Calculated properties

amorphous InGaZnO4, O atom (bonded to 1 In, 1 Ga and 1 Zn; 3.67 Å from the defect) at interstitial H (charge +1; as a hydroxyl; nearest metals Ga at 2.4 Å, Ga at 2.6 Å, In at 2.7 Å, In at 2.8 Å and In at 2.8 Å)
functional: r2SCAN
remark: not checked against measurements; a learned potential made the glass; without the cell's charged background, about 0.2 eV higher per unit of positive charge; with the core hole its sign may differ
ΔE_B(O 1s, initial state) with respect to the pristine-film O average: -0.15 eV
defect-induced initial-state shift in the O 1s binding energy of the same atom: 0.07 eV